r2SCAN+rVV10 gives the band of the Si-O stretch of OH bonded to Si (mixed with the bend of OH bonded to Si; motion of the slab's own bonds; 5 modes per cell) at the reacting site before the step O-H* + Si(nPr)Cl3 → O-SiCl3* + C3H8 on α-cristobalite SiO₂(101) surface with 4.9 single silanol groups per nm² (cell area 1.6 nm²) (remark: such values missed their lab check in r2SCAN+rVV10) a minimum harmonic wavenumber among the band's modes of 891 cm^-1 and a harmonic vibrational frequency of the band's highest mode of 957 cm^-1.